With ωB97X-D3(BJ), we obtain for the transition state of the gas-phase ligand exchange Rh(C2H4)2(acac) + Al(CH3)3 → Rh(C2H4)2(CH3) + Al(acac)(CH3)2 (singlet path, step 2 of 2; acac: acetylacetonate) a magnitude of the imaginary wavenumber of 70 cm-1, a rhodium–aluminum interatomic distance for the additional bond joining the reactants of 2.62 Å, a Mayer bond order for the additional inter-reactant Rh-Al bond of 0.27 and a Hirshfeld fragment charge (first reactant) of 0.20 e.
Calculations on a random distribution of aluminum vacancies in ruthenium aluminide (RuAl) (Pm-3m, cubic) (Al-site fraction 12%, overall site fraction 6.1/100) with PBEsol yield a density ρ of 8.08 g cm⁻³ and a volumetric strain with respect to the ideal crystal with an equal number of sites (error bar of at least 0.5 percentage points) of -2.9 %.